{"compound": "10-cation-layer rutile (P42/mnm) TiO2(001) slab in vacuum", "system": "2 by 2 cell, each surface having taken up 8 H2O for every 84 Å²", "method": "PBEsol on r2SCAN+rVV10 geometries", "remark": "not checked against measurements; these methods wrongly put other TiO2 phases below rutile", "relative energy (bulk P42/mnm rutile plus free H2O at 0 K taken as zero) [meV per cation]": -97.4}